Compound, System, Theory, "Local moment μ(GaCl) (within atomic spheres, t = 292.51 fs) [μ_B]"
"GaAs (110) (bare starting surface, added chlorine coverage 1.5 nm⁻²)", "recoil ejection of GaCl from the surface, COM kick to GaCl along the outward normal, E_recoil = 5.022 eV, 3 Ga-As bonds to slab, group's Ga at depth 1.79 Å from topmost atom, A_cell = 1.35 nm², T = 0 K, one run", r²SCAN molecular dynamics, 0.01